Within HSE06 on r2SCAN geometries, an In atom (bonded to 6 O; 3.90 Å from the defect) (the higher in coupling of 2 such) at an O vacancy holding one H (charge -1; as H on metal; the missing O was bonded to 1 In, 1 Ga and 1 Zn; nearest metals In at 1.7 Å, Ga at 1.8 Å, Zn at 2.1 Å, Zn at 2.8 Å and Ga at 3.1 Å) in amorphous InGaZnO4 (cooled at 3 K/ps) (remark: such values missed their lab check, which had only other elements; a learned potential made the glass; metals trap two of the electrons, and in HSE06 such forms are almost never as stable as charge +1) is found to have a ¹¹⁵In nuclear quadrupole coupling constant (C_Q) of 232 MHz.